DFT results

With r²SCAN+rVV10//rev-vdW-DF2, we obtain for *SiBr₄ → *SiBr₃ + *Br over W(110) (remark: the same calculation in rev-vdW-DF2 missed its lab check; it probably has a faster way to split; no saddle, as the path falls straight to the products; a reactant or product has no intact minimum; further bonds break past the saddle) an energy of the proposed path's top relative to the gas-phase reactant of -3.93 eV. Calculations on *BH₂I → *BH₂ + *I over Mo(111) with r²SCAN+rVV10//rev-vdW-DF2 (remark: the same calculation in rev-vdW-DF2 missed its lab check; no saddle was found on the path; a reactant or product has no intact minimum) yield an energy of the proposed path's top relative to the gas-phase reactant of -0.69 eV. Calculations on the reaction Al(CH3)Cl2* → AlCl2* + CH3* on Ru(0001) with RPBE//rev-vdW-DF2 (remark: no saddle, as the path falls straight to the products) yield an energy of the proposed path's top relative to the gas-phase reactant of -0.88 eV.